DFT results

HSEsol predicts that Fr₃HF₂ [P-3m1, #164] has a calculated band gap of 3.46 eV.

HSE06 gives CoTe [I4/m] a calculated band gap of 0.00 eV.

HSE06 predicts that Pb₂Cd₃SeTe₄ [Immm, #71] has a calculated band gap of 0.00 eV.

GW (G0W0 from PBEsol) predicts that zinc thiogallate [Fd-3m, #227] has a calculated band gap of 2.26 eV.